Computed values

Calculations on an O atom (bonded to 3 In and 1 Zn; 3.52 Å from the defect) at interstitial H (charge +1; as a hydroxyl; nearest metals Zn at 2.4 Å, In at 2.5 Å, Zn at 2.6 Å, In at 2.7 Å and Zn at 2.7 Å) in amorphous In-Zn oxide (In:Zn = 1:1) with HSE06 on r2SCAN geometries (remark: such values missed their lab check; a learned potential made the glass; includes a lasting rearrangement of the glass) yield a quadrupole coupling C_Q of ¹⁷O of -1.72 MHz. Calculations on the removal of one surface atom as SiCl2(g) on Si(100)-(2×1) slab with one H per dimer atom, after 1.7 HCl molecules per nm² are adsorbed (surface area of 1.18 nm² per cell) with HSE06//r2SCAN+rVV10 (remark: not checked against measurements; a rebuilt layer, which a real surface needn't reach; an upper bound) yield a removal energy (at the easiest site found, with any ligands taken from the surface) of 4.91 eV.